Computed values

When W2Mo in Cmcm (+1.6% biaxial strain in the (001) plane) is calculated with r²SCAN, the density of states within about 0.2 eV of the Fermi level is 0.445 states/eV per atom and the mean in-plane stress, positive in tension is 7.688 GPa. When LaCmBr₃Cl₃ in No. 174 (uniaxial [11-20] strain of -1.5%) is calculated with HSE, the net moment is 0.9 μB/atom. We ran EAM (force field) on AgPtCuAl₅ in No. 99 (uniaxial [001] strain of +0.75%) (remark: doubtful: it relaxed to a cell whose proportions differ from the given one's by over 8%) and found that its energy relative to the unstrained cell is 0.144 meV/atom and its uniaxial stress, positive in tension is 0.391 GPa. We ran HSE06+D3 on BiCl₃ (bismuth chloride) in No. 59 and found that its calculated band gap is 4.2 eV. We ran r²SCAN on HfRh in P4/mmm (on the lattice of TiRh) and found that its mean distance to the nearest neighbour is 2.688 Å and its mean distance from the Hf site to its 12 nearest neighbours is 2.771 Å. When LaIn₂ in No. 65 (using the CeIn₂ cell parameters) is calculated with GAM, the density of states within about 0.4 eV of the Fermi level is 0.869 states/eV per atom. When Mn₄C in No. 221 is calculated with GGA-PBEsol (remark: doubtful), the bulk modulus is 229 GPa. When Zr₃HfCN₃ in No. 123 is calculated with MACE-MPA-0 (machine-learned potential), the energy of formation is -1.6 eV/atom. We ran DFT-LDA on Co4Pd in R-3m (spins ferromagnetic) (remark: doubtful: it includes the strain energy of another functional's geometry) and found that its energy of formation is 0.1 eV/atom. We ran GGA-PBEsol on Pt₂Ni₃Ge₄ in No. 156 and found that its calculated band gap is 0.0 eV. We ran PET-OMat-S (machine-learned potential) on FeCoB₂ in No. 1 and found that its transverse speed of sound in a polycrystal is 4.262 km/s and its elastic Debye temperature is 712.6 K. We ran r2SCAN+rVV10 on YbRuSe3 in Pnma (remark: doubtful: the cells may be in different spin or electronic states, so their differences needn't come from the stated change) and found that its density of states within about 0.4 eV of the Fermi level is 2.182 states/eV per atom. When BaSrY₂O₅ in No. 2 is calculated with r²SCAN, the longest distance from Y to its first shell of neighbours is 2.440 Å. When Fe₂Si (diiron silicide) in No. 164 (+1.6% [0001] uniaxial strain, lateral dimensions fixed) is calculated with HSE12, the net moment is 1.6 μB/atom. When trigonal BaSi2 in P-3m1 (-1.6% uniaxial strain along [11-20]) is calculated with AM05, the density of states within about 0.2 eV of the Fermi level is 0.331 states/eV per atom and the mean Fermi velocity is 5.738 10⁵ m/s. We ran r²SCAN on GeO₂ (germanium dioxide) in No. 40 and found that its lattice constant a is 8.608 Å, its lattice constant b is 8.968 Å, its lattice constant c is 5.082 Å and its density is 3.543 g/cm³. In the lab, GeO2 (phase not stated) shows a density of 4.228 g/cm³ (given as specific gravity). We ran DFT-LDA on FePtB2 in Amm2 and found that its density of states within about 0.2 eV of the Fermi level is 0.600 states/eV per atom, its mean Fermi velocity is 2.551 10⁵ m/s, its spin polarisation near the Fermi level is -28.47 % and its largest spin moment on one atom is 0.862 μB. When ordered Mg₀.₅Cd₀.₅Te in No. 38 (uniaxial [010] strain of +1%) is calculated with revM11, the calculated band gap is 6.3 eV. When BeHg4Se5 in I-4 (+1.6% biaxial strain in the (100) plane) is calculated with B1WC (remark: doubtful: the run may have ended in a false, metastable or unconverged electronic or spin state), the calculated band gap is 0.2 eV. When Ba2Pt4GeSb3 in P-4m2 (+2.4% biaxial strain in the (110) plane, other dimensions held) is calculated with r²SCAN, the mean distance to the nearest neighbour is 2.881 Å, the shortest distance from Pt to its first shell of neighbours is 2.673 Å and the longest distance from Pt to its first shell of neighbours is 2.866 Å. We ran HSE on Na₂Se (sodium selenide) in No. 224 (using the Ag₂Se cell parameters) and found that its calculated smallest direct gap is 2.497 eV, its hole mass (harmonic mean over directions) is 0.923 m_e, its elastic constant C11 is 27.36 GPa, its elastic constant C12 is 44.80 GPa and its elastic constant C44 is -7.25 GPa. When C₁₆Co₂F₂₄Se₈ in No. 2 is calculated with PBEsol+SOC, the largest spin moment on one atom is 0.781 μB and the largest orbital moment on one atom, in size is 0.050 μB. When Cs₄Na₂SbP in No. 187 is calculated with N12, the mean electron mass is 0.13 m_e. We ran HSE on Hf₂TiCrN₄ in No. 74 (Imma-type order, 62% pairs of dissimilar atoms) and found that its calculated band gap is 0.0 eV.